compound  functional  remark  electronic reaction energy [eV]  reaction free energy with each gas at 1 bar (200 °C) [eV]  reaction free energy with each gas at 1 bar (300 °C) [eV]  reaction free energy with each gas at 1 bar (400 °C) [eV]
the reaction Ru(CO)5(g) + 5/2 O2(g) → Ru(s) + 5 CO2(g)  optB88-vdW//rev-vdW-DF2  this method missed its lab check, putting depositions too far uphill  -12.40  -12.75  -12.85  -12.94
the reaction MoO2Br2(g) + H2O(g) → Mo(s) + 3/2 O2(g) + 2 HBr(g)  optB88-vdW//rev-vdW-DF2  this method missed its lab check, putting depositions too far uphill  8.13  7.00  6.82  6.63